First-principles data

Task: estimate the r2SCAN+rVV10 result for monoclinic AgSi2Te4 [C2, #5] (nonmagnetic calculation).
Answer: formation energy 0.03 eV/atom